formula, space group, system, method, remark, substitution energy [eV]
Sn2S3Te, Ima2, "In substituting for Sn (next to 4 S and 2 Te), 1 in 8", DFT (LDA), doubtful: it includes the strain energy of another functional's geometry, -0.28
titanium niobium indium carbide TiNbInC, "P-6m2, #187", "Pb_In (next to 6 In and 6 Nb), site fraction 1/8", DFT-PBEsol, -, 0.64
tetragonal zirconium dioxide, -, "N_O, site fraction 1/16", MACE-MPA-0 (machine-learned potential), -, 4.94
InGaSeTe, P3m1, "As substituting for Se (next to 3 In), 1 in 8", MACE-MPA-0+D3(BJ) (machine-learned potential), -, 1.30
Si3C, "P-4m2, #115", "P_C, site fraction 1/8", LAK, doubtful: it includes the strain energy of another functional's geometry, -0.99
ordered MoSe0.5Te1.5, "P3m1, #156", "Sb_Se, site fraction 1/4", rev-vdW-DF2, -, 1.47
zinc-blende gallium nitride, -, "Sn_Ga, site fraction 1/16", AM05, doubtful: it includes the strain energy of another functional's geometry, 3.04
Sn2SiGe3, "P3m1, #156", "Al_Sn (next to 4 Sn), site fraction 1/12", DFT-PBE, -, -0.31